First-principles data

DFT-PBEsol run on rock-salt SnTe (Fm3̄m), iron substitutional on tin, 1 of 16 replaced finished: cell length a = 6.239 Å, average bond length at the dopant site (6 nearest neighbors) = 2.874 Å, relative variation of the volume per atom = -2.413 %
DFT-PBEsol run on Mn2Pd5Sb (Pbam) finished: cell length a = 5.489 Å, unit-cell edge length b = 10.86 Å, lattice parameter c = 4.077 Å